Simulation summary

With r2SCAN meta-GGA, we obtain for BaScCoF7 (space group C2/c) a largest spin moment on one atom of 2.750 μB.
With SevenNet-0 (machine-learned potential), we obtain for SrSnMoO6 (space group P312) an elastic constant C44 of 26.90 GPa, a Poisson's ratio (Hill average) of 0.335, a longitudinal speed of sound in a polycrystal of 4.912 km/s, a transverse speed of sound in a polycrystal of 2.447 km/s and an elastic Debye temperature of 331.3 K.